First-principles data

DFT-LDA gives a (001)-oriented surface of Fe4HfGe6 [I-42m, #121] (slab thickness = 4.3 Å) a maximum local spin moment of 2.289 Bohr magnetons.

r²SCAN+SOC gives the (11-20) surface of Sc2AuGa3 [P3m1] (4.3 Å film) (remark: doubtful: it includes the strain energy of another functional's geometry) a surface formation energy of 1.43 J/m2.

WC gives In2NP [Cm, #8] a theoretical HOMO-LUMO energy gap ΔEHL of 0.000 eV.

GGA-PBEsol gives Au2Ca2PSb [P3m1, #156] a compression modulus of 60 GPa.